r2SCAN+rVV10 run on zinc-blende ZnS(110), with one H2S for each top Zn, a third of them split into SH and H, reaction S-H* + MoO2Cl2 → S-MoO2Cl* + HCl (first ligand exchange), 1.22 nm² cell (remark: the reference surface relaxed to a lower form) finished: Bader charge of the reacting S atom at the transition state = -0.79 e, Bader charge of the reacting H atom at the transition state = 0.33 e, Bader charge of the reacting Mo atom at the transition state = 2.39 e, Bader charge of the reacting Cl atom at the transition state = -0.55 e
r2SCAN+rVV10 run on clean W(110) surface, reaction ethanedithiol → C2H5S2* + H* (by S-H scission; ethanedithiol = 1,2-ethanedithiol), 1.13 nm² periodic slab model finished: Bader charge of the reacting S atom at the transition state = -0.45 e, Bader charge of the reacting H atom at the transition state = -0.02 e
r2SCAN+rVV10 run on clean (100)-oriented TiN surface, reaction [C2H5S]* + Ru(tmm)(CO)3 → [C2H5S]Ru(tmm)(CO)2* + CO (Ru(tmm)(CO)3 = tricarbonyl(trimethylenemethane)ruthenium) at a full inhibitor layer of ethanethiol (bound by EtSH → C2H5S* + ½ H2; 5.0 per nm²), 1.78 nm² periodic slab model (remark: an unconfirmed saddle; other bonds change too) finished: Bader charge of the reacting S atom at the transition state = -0.52 e, Bader charge of the reacting Ru atom at the transition state = 0.86 e, Bader charge of the reacting C atom at the transition state = 1.00 e
r2SCAN+rVV10 run on a-HfO2 with an OH site density of 6.7 sites/nm², reaction [C2H5S]* + Hf(NMe2)4 → NMe2* + [C2H5S]Hf(NMe2)3 (Hf(NMe2)4 = tetrakis(dimethylamido)hafnium) at a full inhibitor layer of ethanethiol (bound by EtSH + OH* → C2H5S* + H2O; 3.3 per nm²), less one molecule per cell,, 1.19 nm² periodic slab model (remark: an unconfirmed saddle; one patch of a glass that a learned potential made) finished: Bader charge of the reacting S atom at the transition state = -0.68 e, Bader charge of the reacting N atom at the transition state = -1.24 e
r2SCAN+rVV10 run on a-InGaZnO4 with an OH site density of 6.9 sites/nm², reaction [C4H9S]* + Ru(tmm)(CO)3 → [C4H9S]Ru(tmm)(CO)2* + CO (Ru(tmm)(CO)3 = tricarbonyl(trimethylenemethane)ruthenium) at a full inhibitor layer of butanethiol (bound by BuSH + OH* → C4H9S* + H2O; 5.2 per nm²), less one molecule per cell,, 1.16 nm² periodic slab model (remark: an unconfirmed saddle; one patch of a glass that a learned potential made; the slab has a lower form) finished: Bader charge of the reacting S atom at the transition state = -0.48 e, Bader charge of the reacting Ru atom at the transition state = 0.83 e, Bader charge of the reacting C atom at the transition state = 1.17 e
r2SCAN+rVV10 run on Cu(111) clean surface, reaction EtSH → SEt* + H* (dissociative adsorption), 0.88 nm² simulation cell finished: Bader charge of the reacting S atom at the transition state = -0.25 e, Bader charge of the reacting H atom at the transition state = -0.04 e
r2SCAN+rVV10 run on clean Ru(0001) surface, reaction HexSH → C6H13S* + H* (by S-H scission; HexSH = hexanethiol), 1.01 nm² periodic slab model finished: Bader charge of the reacting S atom at the transition state = -0.15 e, Bader charge of the reacting H atom at the transition state = -0.03 e